Computed values

Task: estimate the PBEsol result for a substitutional gallium impurity at the copper site (site 1 of 2) in Cu<sub>3</sub>AsS<sub>4</sub> (space group Pmn2<sub>1</sub>) (sublattice concentration 1/12).
Answer: electronic DOS in a window of about ±0.4 eV centered on the Fermi energy 0.377 states/eV per atom

Q: What does r2SCAN give for Ca<sub>3</sub>Zn<sub>9</sub>InGa<sub>2</sub> (space group Fmm2)?
A: The enthalpy of formation is -0.31 eV per atom.

Q: What does r²SCAN+D3(BJ)-ATM give for a substitutional tin impurity at the aluminum site in yttrium orthoaluminate perovskite (sublattice concentration 1/8)?
A: The calculated width of the largest electronic gap close to E<sub>F</sub> is 4.371 eV and the calculated electronic gap between occupied and empty levels is 0.474 eV.

Q: What does r²SCAN+D3(BJ)-ATM+SOC give for La<sub>2</sub>GaN<sub>3</sub> (space group C2/c)?
A: The calculated minimum direct energy gap is 2.184 eV.